When polar orthorhombic (Pca21) Hf0.75Zr0.25O2 with uncompensated vacancies on 3.12% of the O sites (stress-free, one quasi-random Hf24Zr8O62 cell, lowest unconstrained path found for polarization reversal in 32 formula units) is calculated with DFT-PBEsol (remark: not checked against measurements; a path that begins at a vacancy wasn't tried), the energy barrier to polarisation reversal, ΔEb is 53.6 meV per formula unit.
When the gas-phase reaction SiF3CH3 → SiF2CH2 + HF is calculated with ωB97M(2)//PBE0-D3(BJ) (remark: not checked against measurements), the molar reaction enthalpy at 298 K is 430.9 kJ mol⁻¹.
We ran HSE06 (relaxed in HSE06) on oxygen vacancy in low-density amorphous InGaZnO4 (4.75 g/cm³) (168-atom supercell, sample 7) (remark: a learned potential made the glass; not checked against measurements) and found that its long-range migration barrier from the lowest-energy site, charge state +2 is 1.62 eV.
We ran r2SCAN+rVV10 on monolayer GaS on a polar monolayer of α-In2Se3-type Ga2S3 (1×1 on 1×1 cells, the polar layer strained to fit, the polar layer's dipole away from GaS, which lies on its sixfold side) (remark: not checked against measurements) and found that its energy per unit area required to separate the layers is 16.07 meV/Å^2, its distance from the top atomic plane of the lower layer to the bottom atomic plane of the upper layer is 3.150 angstrom, its vacuum-to-vacuum electrostatic potential step (top minus bottom) is -1.579 V and its net electron transfer from the polar layer into GaS is -0.62 ×10¹² cm⁻².
We ran r2SCAN on r2SCAN+rVV10 geometries on a Si atom (in Cl2H2NSi; bonded to N and 2 Cl, and to N of the surface) of the adsorbed product of the step N-SiCl3* + NH3 → N-SiCl2(NH2)* + HCl (earlier: SiCl4 binds at N-H and loses Cl as HCl) on β-Si3N4(0001) surface with 6.0 NH2 and 6.0 NH groups per nm² (θ = 0.67 nm⁻²) (remark: the product may have lower forms) and found that its initial-state Bader charge of Si (no core hole) is 3.00 e, its Bader charge of Si with the core hole (hole charge included) is 2.74 e and its ΔN_Bader of the adsorbate (core-hole state minus ground state, overestimates charge transfer) is 0.35.
We ran B3LYP-D4/C-PCM on the first intermediate in the aqueous cleavage of the B-O bond of B(OH)2-OSi(OH)3 (a cluster model of borosilicate glass) by HF2⁻ (3 further explicit waters, etchant at 1 mol/L, associative path; at this point: adduct) and found that its B-O bond distance (bond to the leaving group) is 1.450 angstrom, its length of the new B-F bond is 1.423 angstrom and its new bond–leaving group bond angle is 109 deg.
When the reaction O-H* + SiMe3Cl → O-SiMe2Cl* + CH4 (first ligand exchange) on alpha-cristobalite SiO2 (101) surface, single silanol coverage 4.9 /nm² (1.63 nm² slab cell) is calculated with r2SCAN+rVV10 (remark: this method missed its lab check on barriers; a lower path may exist; other bonds change too), the activation energy from the adsorbed state is 1.89 eV, the ETS − E(separated reactants) is 1.36 eV, the Ea,rev (from adsorbed products) is 2.98 eV and the overall energy barrier including desorption (largest rise from any state to a later one) is 1.89 eV.
When BaSnO3 perovskite (R-3m film in (111) orientation, strained +2% along both in-plane directions) is calculated with r2SCAN+rVV10 (remark: not checked against measurements; functionals give different space groups), the strain energy referenced to the fully relaxed, stress-free cell is 56.6 meV per formula unit and the ½(σ11 + σ22) in the film plane (positive when tensile) is 6.3 GPa.
When an m-HfO2 (011) slab in vacuum (P21/c, 8 cation layers) (NH-for-O exchange at a coverage of 3 per 37 Å² on each surface) is calculated with PBEsol on r2SCAN+rVV10 geometries (remark: not checked against measurements; sensitive to the arrangement of H), the abs(E_vac(top face) − E_vac(bottom face)) is 0.01 eV.
We ran PBEsol ΔSCF on HSE06 geometries on a Hf atom (bonded to 6 O at 1.99 to 2.30 Å and 1 Hf at 3.52 Å; 2.1 Å from the defect's centre; 4.0 Å into the orthorhombic Hf0.5Zr0.5O2 from the interface) at an O vacancy (charge -2; 5.7 Å into the orthorhombic Hf0.5Zr0.5O2 from the interface) in a stack of o-Hf0.5Zr0.5O2(100)/a-SiO2 heterostructure (remark: atoms' shifts narrowly missed their lab check; one small model of the interface; the alloy is an ordered stand-in; the frozen core made Hf's shifts 21% too large in test molecules) and found that its Hf 4f core-level shift relative to the same atom in the defect-free structure is -1.12 eV, its initial-state contribution to the Hf 4f core-level shift relative to the same atom without the defect is -0.57 eV and its final-state (screening) contribution to the Hf 4f binding energy shift relative to the same atom in the defect-free structure is -0.55 eV.
We ran r2SCAN+rVV10 on one Pb atom on free-standing graphene with a divacancy rebuilt as three pentagons and three heptagons (remark: not checked against measurements) and found that its trans-sheet penetration energy barrier measured from the as-landed position is 8.55 eV.
When Chevrel-phase AgMo6Se8 (r²SCAN geometry) is calculated with r2SCAN with spin–orbit coupling, the ρ₀λ product along a (constant mean free path approximation) is 42.3 ×10⁻¹⁶ Ω m², the product of bulk resistivity and electron mean free path for current along c, with constant mean free path is 38.3 ×10⁻¹⁶ Ω m² and the ρλ product (constant mean free path, from the direction-averaged conductivity) is 40.9 ×10⁻¹⁶ Ω m².